Compound & Symmetry & Functional & Result \\
\hline
KAsClF3 & P-1 & r2SCAN meta-GGA & 11 component of the elastic stiffness tensor in Voigt notation 28.8 GPa; 12 component of the elastic stiffness tensor in Voigt notation 10.4 GPa; 13 component of the elastic stiffness tensor in Voigt notation 15.2 GPa; 22 component of the elastic stiffness tensor in Voigt notation 28.8 GPa; 23 component of the elastic stiffness tensor in Voigt notation 13.2 GPa; 33 component of the elastic stiffness tensor in Voigt notation 37.3 GPa \\
TaZrSi & Pnma, No. 62 & r2SCAN meta-GGA & 44 component of the elastic stiffness tensor in Voigt notation 120 GPa; 55 component of the elastic stiffness tensor in Voigt notation 85.9 GPa; 66 component of the elastic stiffness tensor in Voigt notation 135 GPa \\
Mg2As2O5 & P-1 & r2SCAN meta-GGA & 45 component of the elastic stiffness tensor in Voigt notation -3.5 GPa; 46 component of the elastic stiffness tensor in Voigt notation -0.8 GPa; 56 component of the elastic stiffness tensor in Voigt notation -5.9 GPa \\
PdNi$_{5}$Sc$_{6}$ & Cmmm, No. 65 & r2SCAN meta-GGA & 44 component of the elastic stiffness tensor in Voigt notation 49.2 GPa; 55 component of the elastic stiffness tensor in Voigt notation 49.4 GPa; 66 component of the elastic stiffness tensor in Voigt notation 45.4 GPa \\
Al$_{3}$RuTi$_{2}$ & P6$_{3}$/mmc, No. 194 & r2SCAN meta-GGA & 11 component of the elastic stiffness tensor in Voigt notation 259 GPa; 12 component of the elastic stiffness tensor in Voigt notation 88.0 GPa; 13 component of the elastic stiffness tensor in Voigt notation 91.0 GPa; 33 component of the elastic stiffness tensor in Voigt notation 294 GPa; 44 component of the elastic stiffness tensor in Voigt notation 115 GPa \\
scheelite-type TcAgO$_{4}$ & I4$_{1}$/a, No. 88 & r2SCAN meta-GGA & 11 component of the elastic stiffness tensor in Voigt notation 70.6 GPa; 12 component of the elastic stiffness tensor in Voigt notation 32.7 GPa; 13 component of the elastic stiffness tensor in Voigt notation 44.0 GPa; 33 component of the elastic stiffness tensor in Voigt notation 67.5 GPa; 44 component of the elastic stiffness tensor in Voigt notation 12.8 GPa; 66 component of the elastic stiffness tensor in Voigt notation 14.1 GPa \\
MnLi$_{2}$P$_{2}$O$_{7}$ & P2$_{1}$/c, No. 14 & r2SCAN+U & 11 component of the elastic stiffness tensor in Voigt notation 135 GPa; 12 component of the elastic stiffness tensor in Voigt notation 46.7 GPa; 13 component of the elastic stiffness tensor in Voigt notation 48.9 GPa; 22 component of the elastic stiffness tensor in Voigt notation 125 GPa; 23 component of the elastic stiffness tensor in Voigt notation 48.9 GPa; 33 component of the elastic stiffness tensor in Voigt notation 141 GPa \\
MgO$_{2}$F$_{2}$ & C2/m, No. 12 & r2SCAN+rVV10 & 44 component of the elastic stiffness tensor in Voigt notation 3.0 GPa; 55 component of the elastic stiffness tensor in Voigt notation 3.9 GPa; 66 component of the elastic stiffness tensor in Voigt notation 37.9 GPa; 15 component of the elastic stiffness tensor in Voigt notation -1.3 GPa; 25 component of the elastic stiffness tensor in Voigt notation 1.6 GPa; 35 component of the elastic stiffness tensor in Voigt notation -1.0 GPa \\